Mg2TeSe (Cm) by r2SCAN+rVV10 => shear modulus 15.0 GPa, Young's modulus (Y) 40.5 GPa, negative ratio of transverse to axial strain 0.35, ρ_calc 3.59 g/cm³, bulk modulus B 44.1 GPa, universal anisotropy index A^U 1.2
Mn3Ni3S8 (R-3m) by r2SCAN (remark: metallic, and in good metals electrons carry most of the heat) => B/G ratio 1.85, longitudinal sound velocity 5.37 km/s, v_t 3.01 km/s, average sound velocity 3.35 km/s, Debye characteristic temperature 395 K, theoretical minimum κ_L 1.0 W/mK
IrRuB2 (P-6m2) by r2SCAN => n(Ru 4d) per atom summed over filled states 7.2, Ru 4d-band center vs. E_F (occupied states) -3.80 eV, n(Ir 5d) per atom summed over filled states 7.7, Ir 5d-band center vs. E_F (occupied states) -4.73 eV, n(B 2p) per atom summed over filled states 2.3, B 2p-band center vs. E_F (occupied states) -5.08 eV
Na2NiMnO4 (P2/m) by r2SCAN+U => on-site magnetic moment m_Ni -1.66 μB, on-site magnetic moment m_Mn 2.68 μB
Ba4Sr (I4/m) by r2SCAN => total magnetic moment per atom 0.02 Bohr magnetons per atom
PtRhCa2P2 (Pmc21) by r2SCAN => free-carrier plasma energy without interband screening 2.67 eV, minimum unscreened plasma energy over polarizations 1.94 eV, lowest plasmon frequency 16.47 eV, opaque-surface solar absorptance α_sol 57 %, fraction of daylight transmitted by a 10-nm-thick film 31 %, width of the hyperbolic region 0.00 eV
Au5CaGe2 (Immm) by r2SCAN => L* 81, CIE a* -1, colour coordinate b* 10, CIELAB chroma C* 11
Au2Pd8Mg (C2/m) by r2SCAN => Fermi-level density of states 0.98 per eV per atom
GaMg14Sb (P-6m2) by r2SCAN => free-carrier plasma energy without interband screening 4.57 eV, minimum unscreened plasma energy over polarizations 4.36 eV, lowest plasmon frequency 11.66 eV, plasmonic FOM (−Re ε/Im ε) at 633 nm 1.6, opaque-surface solar absorptance α_sol 17 %, fraction of daylight transmitted by a 10-nm-thick film 17 %
In2CuHf (P4/mmm) by r2SCAN => n(Hf 5d) per atom summed over filled states 3.3, Hf 5d-band center vs. E_F (occupied states) -2.08 eV, n(Cu 3d) per atom summed over filled states 9.7, Cu 3d-band center vs. E_F (occupied states) -2.87 eV, n(In 5s) per atom summed over filled states 1.0, In 5s-band center vs. E_F (occupied states) -6.20 eV
AgTlO2 (R-3m) by r2SCAN => R(450 nm) 22 %, R(550 nm) 22 %, R(633 nm) 21 %, R(650 nm) 21 %
Fe6YGe6 (Immm) by r2SCAN => ΔH_f -0.21 eV per atom
Sr5Mg2Sb5F (Cmcm) by r2SCAN+rVV10 => Sr-4d N(E_F) per eV per Sr atom 0.031, Sb-5s N(E_F) per eV per Sb atom 0.004, Sb-5p N(E_F) per eV per Sb atom 0.074, F-2p N(E_F) per eV per F atom 0.00
Ba3Sn13 (Amm2) by r2SCAN => n(Ba 5p) per atom summed over filled states 6.0, Ba 5p-band center vs. E_F (occupied states) -14.07 eV, n(Sn 5s) per atom summed over filled states 1.7, Sn 5s-band center vs. E_F (occupied states) -6.73 eV, n(Sn 5p) per atom summed over filled states 2.6, Sn 5p-band center vs. E_F (occupied states) -2.76 eV
cubic Ca2Sn (Fm-3m) by r2SCAN shifted to the HSE06 gap => optical absorption coefficient for vertical transitions at a wavelength of 589 nm 32 per μm, ideal solar cell efficiency for a 0.5 μm thick absorber with direct absorption only 27.0 %
HgTiMoO6 (P3) by r2SCAN => r2SCAN gap without SOC 2.10 eV